Computed values

Crystal  Space group  System  Method  Remark  Result
Zr₃PtS₄Se₂Te₂  P1, no. 1  -  rVV10  -  formation energy per atom -1.10 eV per atom
Zn₃S₂Te  Imm2, no. 44  -  WC  -  calculated VBM–CBM gap 1.18 eV
Ga₃AlN₂P₂  Cm, no. 8  -  HISS+SOC  -  calculated lowest direct band-gap energy E_dir 1.429 eV
La₃ZnCdSn₂  Imm2, no. 44  -  MS2  -  DOS within ~0.4 eV of EF 0.858 states/eV per atom
TaRhPtZn  I-4m2  -  HSE06  without LO-TO splitting  maximum zone-center phonon frequency (no LO-TO splitting) 206 cm⁻¹
ordered HgSe₀.₅Te₀.₅  I-42d, no. 122  -  Stillinger-Weber (force field)  -  volume 30.8 Å³/atom
MoTlOCl₄  C2, no. 5  -  rVV10  without LO-TO splitting  maximum zone-center phonon frequency (no LO-TO splitting) 835 cm⁻¹
GaBrI₂  P-1, no. 2  at a pressure of 8 GPa  rVV10  without LO-TO splitting  maximum zone-center phonon frequency (no LO-TO splitting) 275 cm⁻¹
Pt₃Se₆S₂  P1, no. 1  -  HSE06  -  DOS within ~0.4 eV of EF 0.263 states/eV per atom
Sr₂CaSb₂  Cmc2₁, no. 36  -  mBEEF  -  formation energy per atom -1.11 eV per atom
ilmenite-type calcium stannate  -  -  LDA  without LO-TO splitting  maximum zone-center phonon frequency (no LO-TO splitting) 612 cm⁻¹
Zr₄AlGe  I422, no. 97  -  r2SCAN  -  lowest optical-branch frequency at the BZ center (negative for an imaginary mode) 106.2 cm⁻¹
GaAl3Sb4  Pmm2  -  r2SCAN+D4  -  formation energy per atom -0.23 eV per atom
Cs4Na3LiSe4  I-42m  -  PBEsol  -  polycrystalline longitudinal sound velocity 2.881 km s⁻¹; aggregate shear-wave velocity VS 1.586 km s⁻¹; Debye characteristic temperature from elastic data 166.6 K
NbNi₂Ga  Fm-3m, no. 225  in the unit cell of VNi₂Ga  PBEsol  -  lowest optical-branch frequency at the BZ center (negative for an imaginary mode) 171.7 cm⁻¹
BaCuGe₂  R-3m, no. 166  -  MS2  -  volume 22.5 Å³/atom